Calculated properties

Task: estimate the DD-RSH-CAM result for interstitial As in α-GeTe (space group R3m).
Answer: distance between As and its nearest neighbor Te in the 0 charge state 2.50 Å and distance between As and its nearest neighbor Te in the -1 charge state 2.50 Å